According to r2SCAN meta-GGA, an O atom (bonded to 2 Ga and 2 Zn; 2.58 Å from the defect) at an O vacancy holding one H (charge -1; as H on metal; the missing O was bonded to 3 Ga; nearest metals Ga at 1.8 Å, Ga at 2.4 Å, Ga at 2.5 Å, Ga at 2.6 Å and Zn at 3.0 Å) in amorphous Ga-Zn oxide (Ga:Zn = 2:1) (remark: such values missed their lab check; a learned potential made the glass; metals trap two of the electrons, and in HSE06 such forms are almost never as stable as charge +1) has a NQCC C_Q for ¹⁷O of 2.57 MHz and a quadrupole asymmetry parameter η of 0.74.
According to r2SCAN meta-GGA, an O atom (bonded to 2 In and 1 Zn; 3.31 Å from the defect) at an O vacancy holding one H (charge +1; as H on metal; the missing O was bonded to 3 In; nearest metals In at 2.1 Å, In at 2.2 Å, In at 2.9 Å, In at 3.5 Å and Zn at 3.6 Å) in a-InZnO (In:Zn = 1:5) (remark: such values missed their lab check; a learned potential made the glass) has a NQCC C_Q for ¹⁷O of 5.23 MHz and a quadrupole asymmetry parameter η of 0.29.
According to r2SCAN meta-GGA, an O atom (bonded to 2 In and 1 Zn; 3.64 Å from the defect) at an O vacancy holding one H (charge +1; as H on metal; the missing O was bonded to 3 In and 1 Ga; nearest metals In at 1.9 Å, In at 2.1 Å, Ga at 2.4 Å, In at 2.4 Å and Ga at 3.3 Å) in amorphous InGaZnO4 (remark: such values missed their lab check; a learned potential made the glass; includes a lasting rearrangement of the glass) has a NQCC C_Q for ¹⁷O of 4.75 MHz and a quadrupole asymmetry parameter η of 0.55.
According to LAK on r2SCAN geometries, an O atom (bonded to 1 Ga and 2 Zn; 3.66 Å from the defect) at interstitial H (charge -1; as a hydroxyl; nearest metals Zn at 2.3 Å, Zn at 2.4 Å, Ga at 2.6 Å, Ga at 2.6 Å and Ga at 2.9 Å) in amorphous Ga-Zn oxide (Ga:Zn = 1:2) (remark: such values missed their lab check; a learned potential made the glass; metals trap two of the electrons, and in HSE06 such forms are almost never as stable as charge +1) has a NQCC C_Q for ¹⁷O of 4.44 MHz.